Simulation summary

r2SCAN gives ZrTe (P-6m2) (+2.4% uniaxial strain along [0001]) a mean transverse strain of -0.953 %. PBEsol predicts that AlBN₂ (R3m) (ε_[0001] = +1%, uniaxial) has a mean transverse strain of -0.158 %. PBEsol gives rhombohedral antimony (R3̄m) (ε_[11̄00] = +1%, uniaxial) a mean transverse strain of -0.381 %. PBEsol gives ordered Ga₀.₅Al₀.₅N (P4/mmm) (ε_[110] = +0.75%, uniaxial) a mean transverse strain of -0.208 %. PBEsol gives GaAl₂P₂Sb (P3m1) (ε_[0001] = +3%, uniaxial) a mean transverse strain of -0.572 %. PBEsol gives BeHgS₂ (R3m) (ε_[0001] = +1.2%, uniaxial) a mean transverse strain of -0.443 %. PBEsol gives NiAs-type palladium monotelluride (ε_[0001] = -2.4%, uniaxial) a mean transverse strain of 0.781 %. PBEsol gives hexagonal molybdenum phosphide (ε_[0001] = -0.8%, uniaxial) a mean transverse strain of 0.265 %.